First-principles data

tetragonal Cr8Rh (space group I4/mmm), (101) slab, slab thickness = 5.4 Å
functional: HISS
D(E) averaged from about 0.2 eV below to about 0.2 eV above EF: 0.465 states/eV per atom

cubic Ti2MoPd (space group Fm-3m), (110) slab, slab thickness = 11.0 Å
functional: EV93
D(E) averaged from about 0.2 eV below to about 0.2 eV above EF: 0.766 states/eV per atom

cubic SrRhAs (space group P2_13), (001) slab, slab thickness = 9.7 Å
functional: optB88-vdW
D(E) averaged from about 0.2 eV below to about 0.2 eV above EF: 0.515 states/eV per atom

Y2ScRh3, (010)-oriented film, approximately 14 Å thick, {110} in cubic notation, with cobalt replacing the outermost rhodium
functional: DFT-PBEsol
remark: doubtful
D(E) averaged from about 0.2 eV below to about 0.2 eV above EF: 0.705 states/eV per atom

tetragonal Sc2RuSn (space group P4/mmm)
functional: HSE03
remark: doubtful
D(E) averaged from about 0.2 eV below to about 0.2 eV above EF: 0.276 states/eV per atom

tetragonal CaPb (space group P4/mmm), (110) slab, slab thickness = 12.6 Å
functional: DFT-PBEsol
remark: doubtful
D(E) averaged from about 0.2 eV below to about 0.2 eV above EF: 0.623 states/eV per atom

Cs2AuCdO (space group P21/m)
functional: hybrid DFT (HSE06)
D(E) averaged from about 0.2 eV below to about 0.2 eV above EF: 0.155 states/eV per atom

MoRu3Si2, (110)-oriented film, around 8 Å in thickness, indices relative to the ordered structure's axes, outermost Ru exchanged for Co
functional: DFT-PBEsol
D(E) averaged from about 0.2 eV below to about 0.2 eV above EF: 0.670 states/eV per atom

monoclinic Hf2NiGeSi (space group C2/m), (010) slab, slab thickness = 7.7 Å
functional: hybrid DFT (HSE06)
D(E) averaged from about 0.2 eV below to about 0.2 eV above EF: 0.541 states/eV per atom

Zr2Co2Au (space group P4/mbm), (101) surface, 10.3 Å film
functional: DFT (LDA)
D(E) averaged from about 0.2 eV below to about 0.2 eV above EF: 0.827 states/eV per atom

tetragonal ordered Ta0.8Nb0.2C (space group I4/m)
functional: r2SCAN+SOC
D(E) averaged from about 0.2 eV below to about 0.2 eV above EF: 0.310 states/eV per atom

monoclinic Ti4Ta4W3 (space group C2/m), (110) slab, slab thickness = 4.5 Å
functional: hybrid DFT (HSE06)
D(E) averaged from about 0.2 eV below to about 0.2 eV above EF: 0.908 states/eV per atom

SnSeTe (space group Pnma), (010) surface, 4.0 Å film
functional: rev-vdW-DF2
remark: doubtful
D(E) averaged from about 0.2 eV below to about 0.2 eV above EF: 0.857 states/eV per atom

Mo2GaC, (10-10)-oriented film, ≈8-Å-thick layer
functional: hybrid DFT (HSE06)
D(E) averaged from about 0.2 eV below to about 0.2 eV above EF: 0.564 states/eV per atom

monoclinic Y2OBr2 (space group C2/m), nanosheet, thickness of 2 layers
functional: rVV10
D(E) averaged from about 0.2 eV below to about 0.2 eV above EF: 0.607 states/eV per atom

orthorhombic SrCaPdGa (space group Amm2)
functional: DFT-PBEsol
D(E) averaged from about 0.2 eV below to about 0.2 eV above EF: 0.628 states/eV per atom
avg. Fermi velocity vF: 4.373 10⁵ m/s
Voigt–Reuss–Hill shear modulus: 16.27 GPa
VRH-averaged elastic modulus E: 42.30 GPa
νH: 0.300
vL (polycrystal): 3.468 km/s

cubic TiNb2Mo (space group Fm-3m), (110) slab, slab thickness = 9.1 Å
functional: r2SCAN+SOC
D(E) averaged from about 0.2 eV below to about 0.2 eV above EF: 1.403 states/eV per atom

tetragonal scandium nickel borocarbide (ScNi2B2C) (space group I4/mmm), (100) slab, slab thickness = 8.4 Å
functional: vdW-DF3-opt2
D(E) averaged from about 0.2 eV below to about 0.2 eV above EF: 0.581 states/eV per atom

HfAuCuIn, (110)-oriented film, ~9 Å thick, outermost Cu replaced by Ni
functional: hybrid DFT (HSE06)
D(E) averaged from about 0.2 eV below to about 0.2 eV above EF: 0.489 states/eV per atom

cubic BaAuGa (space group P2_13), (001) slab, slab thickness = 13.8 Å
functional: DFT-PBEsol
D(E) averaged from about 0.2 eV below to about 0.2 eV above EF: 0.490 states/eV per atom

trigonal VWTaC3 (space group P3m1), (11-20) slab, slab thickness = 6.1 Å
functional: DFT (r2SCAN)
D(E) averaged from about 0.2 eV below to about 0.2 eV above EF: 0.437 states/eV per atom

tetragonal ordered NbW0.5Mo0.5 (space group P4/mmm), (110) slab, slab thickness = 6.8 Å
functional: r2SCAN+rVV10
D(E) averaged from about 0.2 eV below to about 0.2 eV above EF: 1.008 states/eV per atom

CaLaCuGa (space group F-43m), (110) surface, 10.2 Å film
functional: r2SCAN+SOC
D(E) averaged from about 0.2 eV below to about 0.2 eV above EF: 0.520 states/eV per atom

orthorhombic Nb3Pd (space group Cmmm), (010) slab, slab thickness = 4.4 Å
functional: r2SCAN+SOC
D(E) averaged from about 0.2 eV below to about 0.2 eV above EF: 0.868 states/eV per atom

hexagonal ScIrGa (space group P-62m), (10-10) slab, slab thickness = 6.1 Å
functional: DFT (r2SCAN)
D(E) averaged from about 0.2 eV below to about 0.2 eV above EF: 0.577 states/eV per atom

tetragonal Ta3WMo2 (space group P4/mmm), (110) slab, slab thickness = 9.0 Å
functional: r2SCAN+SOC
D(E) averaged from about 0.2 eV below to about 0.2 eV above EF: 0.791 states/eV per atom

tetragonal ordered Ta0.8Nb0.2Mo (space group P4/mmm), (110) slab, slab thickness = 6.8 Å
functional: r2SCAN+D3(BJ)-ATM+SOC
remark: doubtful
D(E) averaged from about 0.2 eV below to about 0.2 eV above EF: 0.952 states/eV per atom

orthorhombic Y7Pd2Se2 (space group Imm2), (010) slab, slab thickness = 22.7 Å
functional: hybrid DFT (HSE06)
D(E) averaged from about 0.2 eV below to about 0.2 eV above EF: 0.711 states/eV per atom

TiMoSe4 (space group Cm), sheet, 4 layers
functional: rVV10
D(E) averaged from about 0.2 eV below to about 0.2 eV above EF: 0.646 states/eV per atom

Mg2PdAu8 (space group C2/m), (110) surface, 11.6 Å film
functional: mBEEF
D(E) averaged from about 0.2 eV below to about 0.2 eV above EF: 0.302 states/eV per atom

cubic Ti3Sb (space group Pm-3m), (111) slab, slab thickness = 4.7 Å
functional: DFT-PBEsol
D(E) averaged from about 0.2 eV below to about 0.2 eV above EF: 1.568 states/eV per atom

orthorhombic Nb3MoRu (space group Cmcm), (010) slab, slab thickness = 16.1 Å
functional: hybrid DFT (HSE06)
D(E) averaged from about 0.2 eV below to about 0.2 eV above EF: 0.596 states/eV per atom